Co2NiSi6 (No. 164) was studied in r2SCAN meta-GGA, where its bulk resistivity at room temperature equals 8.0 uOhm cm.
In experiments on Cu0.75Ni0.25 (alloy, Fm-3m), the resistivity is 30.6 μΩ cm (polycrystal, 293 K, annealed, nominal composition). Within r2SCAN meta-GGA, NiCu3 (Cmmm) is found to have a bulk resistivity at room temperature of 2.9 uOhm cm.
Within GGA-PBEsol, LaYIrPd (No. 216) is found to have a bulk resistivity at room temperature of 24.4 uOhm cm.
Zr3Nb3C4 (No. 5) was studied in GGA-PBEsol, where its bulk resistivity at room temperature equals 70.8 uOhm cm.
HfTaNbMo3 (No. 35) (in the TiTaNbMo3 lattice) was studied in GGA-PBEsol, where its bulk resistivity at room temperature equals 10.7 uOhm cm.
Ca4AgZn (No. 123) was studied in GGA-PBEsol, where its bulk resistivity at room temperature equals 18.6 uOhm cm.
Within GGA-PBEsol, Ta2AsP (No. 44) (remark: doubtful) is found to have a bulk resistivity at room temperature of 22.3 uOhm cm.
SrCaSi4 (No. 119) was studied in GGA-PBEsol, where its bulk resistivity at room temperature equals 27.1 uOhm cm.
Sc2AuO2 (No. 139) was studied in r2SCAN meta-GGA, where its bulk resistivity at room temperature equals 26.5 uOhm cm.
RuRh4Al5 (No. 123) was studied in GGA-PBEsol, where its bulk resistivity at room temperature equals 5.4 uOhm cm.
Within GGA-PBEsol, HfNi6Ga (No. 123) is found to have a bulk resistivity at room temperature of 18.7 uOhm cm.
Ti2WCu (Fm-3m) was studied in GGA-PBEsol, where its bulk resistivity at room temperature equals 16.3 uOhm cm.
SrAg2Al (No. 166) was studied in r2SCAN meta-GGA, where its bulk resistivity at room temperature equals 11.4 uOhm cm.
PdPtSb2 (P-3m1) was studied in GGA-PBEsol, where its bulk resistivity at room temperature equals 17.4 uOhm cm.
LaCu4Pd (F-43m) was studied in r2SCAN meta-GGA, where its bulk resistivity at room temperature equals 32.5 uOhm cm.
Within r2SCAN meta-GGA, TiWInC (P-6m2) is found to have a bulk resistivity at room temperature of 45.5 uOhm cm.
Within r2SCAN meta-GGA, PtAl7 (P2/m) is found to have a bulk resistivity at room temperature of 9.5 uOhm cm.
SrMg2PtCd (No. 107) was studied in r2SCAN meta-GGA, where its bulk resistivity at room temperature equals 14.6 uOhm cm.
Ba2CuZn (No. 160) was studied in r2SCAN meta-GGA, where its bulk resistivity at room temperature equals 46.3 uOhm cm.
WCu2Ag (No. 123) was studied in r2SCAN meta-GGA, where its bulk resistivity at room temperature equals 11.6 uOhm cm.
NiCu (I41/amd) was studied in GGA-PBEsol, where its bulk resistivity at room temperature equals 5.6 uOhm cm.
Mg2LaAg2 (No. 139) was studied in r2SCAN meta-GGA, where its bulk resistivity at room temperature equals 18.8 uOhm cm.
Zr6InSi (No. 200) was studied in GGA-PBEsol (remark: doubtful), where its bulk resistivity at room temperature equals 99.2 uOhm cm.
Within GGA-PBEsol, ZrWGeSi3 (No. 99) is found to have a bulk resistivity at room temperature of 22.4 uOhm cm.